{"compound": "MnPd10", "space_group": "C2/m", "system": "(001) surface, 11.8 Å film", "method": "r²SCAN", "mean distance to the nearest neighbour [Å]": 2.696, "distance between the film's outermost nuclei [Å]": 11.07, "shortest distance between two atoms [Å]": 2.613}
{"compound": "GeInO3", "space_group": "P-31m, trigonal", "system": "Al on the Ge site (Al_{Ge}), site fraction 1/6", "method": "r²SCAN", "substitution energy [eV]": -1.45}
{"compound": "YCo4Ni8", "space_group": "C2/m", "system": "neutral Ni vacancy (14-fold site), 26-atom cell", "method": "r²SCAN", "density of states within about 0.4 eV of the Fermi level [states/eV per atom]": 0.956, "spin polarisation near the Fermi level [%]": -66.11, "net spin moment of the cell [μB]": 23.61, "largest spin moment on one atom [μB]": 1.942}
{"compound": "Sc2C", "space_group": "P-3m1", "system": "Ge substituting for C, 5.56% Ge", "method": "r²SCAN", "lattice constant a [Å]": 3.353, "lattice constant c [Å]": 5.676, "mean distance from the doped site to its 6 nearest neighbours [Å]": 2.547, "change in volume per atom [%]": 2.096}
{"compound": "Sr4Ag", "space_group": "I4/m", "system": "(001) surface, 8.1 Å film", "method": "HSE12s", "remark": "doubtful: it includes the strain energy of another functional's geometry", "surface energy [J/m²]": 0.42}
{"compound": "MnRh3Sc2", "space_group": "P-3m1, trigonal", "system": "(10-10) face, 11.5 Å thick film", "method": "GGA-PBEsol", "work function [eV]": 3.62}
{"compound": "MgZnGaPN4", "space_group": "Pc", "method": "DFT-LDA", "remark": "doubtful: it includes the strain energy of another functional's geometry", "energy of mixing from Mg2GaPN4 and Zn2GaPN4 in the Pmn21 structure [meV/atom]": -4.568}
{"compound": "CrMoN5W3", "space_group": "P3m1, trigonal", "system": "Ta on the Mo site (Ta_{Mo}), site fraction 1/4", "method": "SG4", "density of states within about 0.4 eV of the Fermi level [states/eV per atom]": 0.608}
{"compound": "Ca3GaIn2Mg3", "space_group": "P-62m, hexagonal", "method": "PET-OMat-S (machine-learned potential)", "shear modulus (Hill average) [GPa]": 18.10, "Young's modulus (Hill average) [GPa]": 46.42, "elastic constant C11 [GPa]": 60.91, "elastic constant C12 [GPa]": 20.75, "elastic constant C13 [GPa]": 31.55, "elastic constant C33 [GPa]": 36.67}
{"compound": "Ca5MgZn2", "space_group": "Fmmm, orthorhombic", "system": "neutral Zn-on-Mg antisite (Zn_{Mg}), cell size N_atoms = 32", "method": "r²SCAN", "mean outward shift of the defect site's first shell of neighbours [Å]": -0.074, "largest shift of a host atom [Å]": 0.120}
{"compound": "AsSSc2", "space_group": "R-3m, rhombohedral", "method": "HLE17", "density of states within about 0.2 eV of the Fermi level [states/eV per atom]": 0.481, "mean Fermi velocity [10⁵ m/s]": 4.895}
{"compound": "CuAl2-type CuIn2", "space_group": "I4/mcm, tetragonal", "method": "r²SCAN", "calculated band gap [eV]": 0.00}